Computed values

Crystal & Space group & Case & Method & Remark & Result \\
\hline
Pt$_{2}$Si (diplatinum silicide) & I4/mmm & (100) surface, thickness t = 5.9 Å & DFT (PBE) & doubtful & DOS near E$_{F}$ (about ±0.2 eV) 0.380 states/eV per atom \\
ZnCuBe$_{4}$ & F$\bar{4}$3m & neutral Cu-on-Zn antisite ($\mathrm{Cu_{Zn}}$), simulation box of 48 atoms & DFT (PBEsol) & doubtful & DOS near E$_{F}$ (about ±0.4 eV) 0.145 states/eV per atom \\
fluorite-type cobalt disilicide & Fm$\bar{3}$m & (111) surface, thickness t = 12.4 Å & DFT (PBE) & - & average nearest-neighbour interatomic distance 2.300 Å; extent of the slab's atomic coordinates along the surface normal 10.56 Å; minimum distance between any two atoms 2.287 Å \\
AlNiRuTi & P4mm & (110) surface, thickness t = 8.6 Å & DFT (PBEsol) & - & WF 4.59 eV \\
GaScO$_{3}$ & R$\bar{3}$ & - & SevenNet-0 (machine-learned potential) & - & formation enthalpy -2.69 eV atom⁻¹ \\
Ga$_{3}$InAsPSb$_{2}$ & Cm & - & DFT (PBEsol) & - & mass density 5.343 g/cc; average nearest-neighbour interatomic distance 2.484 Å; unit-cell edge length a 13.94 Å; cell parameter along the b axis 4.198 Å; length of lattice vector c 7.264 Å; β angle of the conventional unit cell 99.89 deg \\
Sn$_{2}$CuAu & P$\bar{3}$m1 & (10$\bar{1}$0) surface, thickness t = 11.2 Å & PET-MAD-S 1.6 (machine-learned potential) & - & γ$_{surf}$ 0.80 J/m² \\
Hf$_{5}$CN$_{4}$ & I4/m & neutral H interstitial ($\mathrm{H_{i}}$), simulation box of 30 atoms & DFT (PBEsol) & - & DOS near E$_{F}$ (about ±0.4 eV) 0.271 states/eV per atom \\
HfZrCN & R3m & W-on-Zr substitution ($\mathrm{W_{Zr}}$), 14.3% W-doped & DFT (PBE) & - & unit-cell edge length a 3.252 Å; length of lattice vector c 15.98 Å; average distance from the impurity site to the 6 nearest atoms 2.286 Å; volumetric strain based on volume per atom -1.418 % \\
SnC (tin monocarbide) & P6$_{3}$mc & neutral missing C atom ($\mathrm{v_{C}}$) (site 2 of 2), (0001) biaxial strain ε = +0.8%, 32-atom cell, C-rich limit & r2SCAN+D3(BJ)+SOC & doubtful & defect formation energy 0.69 eV \\
Al$_{3}$GaN$_{4}$ & Cm & (010) surface, thickness t = 6.3 Å & DFT (PBEsol) & - & electron affinity 3.37 eV \\
L21 AlFe$_{2}$Cr & - & (110) surface, thickness t = 5.9 Å & DFT (PBE) & doubtful: it includes the strain energy of another functional's geometry & γ$_{surf}$ 2.43 J/m² \\
orthorhombic CaCl2 & Pnnm & (010) surface, 13.0 Å film & DFT (PBEsol) & - & ionisation energy 7.78 eV \\
tetragonal strontium magnesium tungstate & - & (100) surface, thickness t = 5.5 Å & DFT (r2SCAN) & - & average nearest-neighbour interatomic distance 1.953 Å; extent of the slab's atomic coordinates along the surface normal 5.136 Å; minimum distance between any two atoms 1.793 Å \\
W4S5Se3 & Pm & neutral W interstitial, 24-atom cell, from the pure elements & DFT (LDA) & doubtful: it includes the strain energy of another functional's geometry & defect formation energy 3.81 eV \\
Al$_{5}$GaP$_{6}$ & P1 & neutral O interstitial ($\mathrm{O_{i}}$), 48-atom host supercell, chemical potentials taken from the elemental phases & DFT (r2SCAN) & - & defect formation energy -1.85 eV \\